First-principles data

Ni in place of one Ti atom in the top plane of the Si/Ti-terminated C54-TiSi2(131) surface, axes a < b < c
functional: rev-vdW-DF2
Δz of Ni from the topmost clean-surface atoms (positive outward): -0.55 Å
off-site displacement of Ni: 0.50 Å
d_min(Ni–Si): 2.38 Å
d_min(Ni–Ti): 2.72 Å
Bader charge of the nickel atom: -0.43 e
max. host atom displacement: 0.26 Å